DFT results

formula & symmetry & functional & remark & result \\
\hline
CdAt2 & #137 & DFT-LDA & - & highest zone-centre vibration of the computed cell 160.7 cm⁻¹ \\
Cu2CdGeS2Te2 & #42 & r2SCAN meta-GGA & - & highest zone-centre vibration of the computed cell 311.8 cm⁻¹ \\
KCaBi & #129 & DFT (PBEsol) & - & highest zone-centre vibration of the computed cell 217.3 cm⁻¹ \\
Pb4Br4I3Cl & #8 & r²SCAN+rVV10 & - & highest zone-centre vibration of the computed cell 152.4 cm⁻¹ \\
Sr2Al3Ga5S14 & P1 & SevenNet-l3i5 (machine-learned potential) & - & highest zone-centre vibration of the computed cell 474.5 cm⁻¹; energy of mixing from SrGa4S7 and SrAl4S7 in the C2/c structure 0.646 meV/atom \\
NaLi2Se8S & #44 & MACE-MPA-0 (machine-learned potential) & doubtful: it relaxed to a cell whose proportions differ from the given one's by over 8% & highest zone-centre vibration of the computed cell 309.0 cm⁻¹; energy of mixing from NaLi2Se9 and NaLi2S9 in the Imm2 structure 11.19 meV/atom \\
Ba4SiGeO8 & #31 & SevenNet-0 (machine-learned potential) & - & highest zone-centre vibration of the computed cell 857.0 cm⁻¹ \\
B6Si & #166 & PET-OMat-S (machine-learned potential) & - & highest zone-centre vibration of the computed cell 975.9 cm⁻¹ \\
SrRu2SiAs & I4mm & PET-OMat-S (machine-learned potential) & - & highest zone-centre vibration of the computed cell 375.3 cm⁻¹ \\
In2PBi & #122 & DFT (PBEsol) & - & highest zone-centre vibration of the computed cell 299.5 cm⁻¹ \\
LaRuSi3 & Fmm2 & PET-OMat-S (machine-learned potential) & - & highest zone-centre vibration of the computed cell 399.3 cm⁻¹ \\
Hf2TaWSi2 & #115 & PET-OMat-S (machine-learned potential) & - & highest zone-centre vibration of the computed cell 359.3 cm⁻¹ \\